Simulation summary

Compound	Space group	System	Method	Remark	Result
AlBN2	P3m1, no. 156	-	r2SCAN+rVV10	-	computed E_g (direct) 5.647 eV
cubic aluminium trifluoride	-	neutral lithium interstitial, 32-atom supercell	revPBE	doubtful	net spin magnetization integrated over the cell 0.349 μ_B; largest local magnetic moment (spin contribution) 0.020 μ_B
In6NP5	P2, no. 3	-	DFT (PBE)	-	length of lattice vector a 5.812 Å; b 5.816 Å; unit cell dimension c 9.143 Å
wulfenite (lead molybdenum oxide)	-	tungsten at the molybdenum position, 1 in every 4 substituted	r2SCAN meta-GGA	doubtful	ΔE_sub -0.7 eV
BiTeI	P3m1	sheet, 3 layers	r2SCAN+SOC	doubtful	ionisation energy 6.0 eV
NaMgF3	Pnma	(001) surface, 8.0 Å film	r2SCAN meta-GGA	-	nearest-neighbor distance averaged over all atoms 2.007 Å; distance between the top and bottom atomic planes of the slab 7.123 Å; minimum atomic pair distance r_min 1.886 Å
Mg2ZnO3	Immm, no. 71	nitrogen at the oxygen position (site 1 of 2), 1 in every 15 substituted	HSE06 hybrid DFT	-	computed largest E_g near the Fermi energy 2.787 eV; computed HOMO-LUMO energy gap ΔE_HL 1.368 eV; net spin magnetization integrated over the cell 1 μ_B; largest local magnetic moment (spin contribution) 0.448 μ_B
CuPbO2	P4mm, no. 99	ultrathin sheet, number of layers: 4	rev-vdW-DF2	-	nearest-neighbor distance averaged over all atoms 2.061 Å; thickness between the outermost atoms 14.08 Å; average interlayer spacing 4.149 Å